Simulation summary

Compound & Space group & System & Functional & V/N [A^3/atom] \\
\hline
monoclinic GaAlS$_{2}$Se & Cm, monoclinic & uniaxially strained by -2.4% along [010] & PET-OMAD-S (machine-learned potential) & 22.1 \\